Computed values

With r2SCAN, we obtain for Ga$_4$Y$_3$ [Immm] a ΔE$_f$ of -0.77 eV/atom.
With HSEsol, we obtain for Cu$_4$Mo$_5$O$_{17}$ [P$\bar{1}$] a ΔE$_f$ of -1.58 eV/atom.
Calculations on Ca$_{23}$Ge$_4$NiO$_{32}$ [Cmmm] with HSE06 yield a ΔE$_f$ of -2.71 eV/atom.
With HSE06, we obtain for MoO$_6$RbSb [Ima2] a ΔE$_f$ of -1.79 eV/atom.
With r2SCAN, we obtain for Cu$_3$Li$_3$Pd [P6$_3$/m] a ΔE$_f$ of -0.12 eV/atom.
Calculations on Pt2Si [P-62m] with r2SCAN yield a ΔE$_f$ of -0.65 eV/atom. As measured, Pt2Si (I4/mmm) has a formation enthalpy of -213 kJ/mol (298 K).
With rev-vdW-DF2, we obtain for chalcopyrite cadmium silicon diarsenide a ΔE$_f$ of -0.11 eV/atom. Experiment gives it a formation enthalpy of -74.5 kJ/mol.
Calculations on CuO$_{56}$P$_{16}$W$_7$ [P$\bar{1}$] with r2SCAN+U yield a ΔE$_f$ of -2.29 eV/atom.
With r2SCAN, we obtain for In3GaO6 [Ia-3] (no spin) a ΔE$_f$ of -1.87 eV/atom.
With r2SCAN, we obtain for CaF$_4$Sb$_2$Se$_2$ [I4/mmm] a ΔE$_f$ of -2.12 eV/atom.
Calculations on Nb$_3$O$_9$Sc [C2/c] with r2SCAN yield a ΔE$_f$ of -2.96 eV/atom.
With r2SCAN+rVV10, we obtain for CuCrP$_2$Se$_6$ (CCPSe) [C2/c] a ΔE$_f$ of -0.34 eV/atom.
Calculations on InNi$_2$Y$_2$ [Cmmm] with r2SCAN yield a ΔE$_f$ of -0.54 eV/atom.
Calculations on B$_2$O$_6$PbSn [R$\bar{3}$] with r2SCAN yield a ΔE$_f$ of -2.15 eV/atom.
With r2SCAN, we obtain for Au$_4$HgPd$_7$ [P$\bar{1}$] a ΔE$_f$ of -0.13 eV/atom.
Calculations on Cr$_3$GaMg$_2$S$_8$ [R$\bar{3}$m] with r2SCAN yield a ΔE$_f$ of -1.19 eV/atom.